formula, space group, case, method, remark, site-projected net spin of p character (PAW sphere) [electrons]
tetragonal SrTiO3, I4/mcm, "Ir on Ti's site, charge 0, spin 1/2, about C1 symmetry, nucleus: O with 1 Ir at 1.96 Å, 1 Ti at 1.99 Å and 2 Sr at 2.67 Å, 1.96 Å from the atom with the most spin", DFT-HSE06, some of the distortion may be the host's own, 0.062
rock-salt MgO, -, "nearest-neighbor N_{O}–Na_{Mg} pair, charge 0, spin 1, about C2v symmetry, nucleus: O with 6 Mg at 2.09 to 2.15 Å, 2.92 Å from the atom with the most spin, mean of 2 alike", DFT-HSE06, -, 0.046
w-AlN, -, "nearest-neighbor Ga_{Al}–O_{N} pair, charge 0, spin 1/2, about Cs symmetry, nucleus: N with 4 Al at 1.89 to 1.90 Å, 3.6 Å from the atom with the most spin, mean of 2 alike", DFT-HSE06, this charge is never the stable one, 0.004
cubic Y2O3, Ia-3, "vacancy of O next to a vacancy of Y, charge -2, spin 1/2, on the Y site with 6 O at a mean 2.28 Å, about C1 symmetry, nucleus: O with 4 Y at 2.25 to 2.30 Å, 6.26 Å from the atom with the most spin", DFT-HSE06, -, 0.007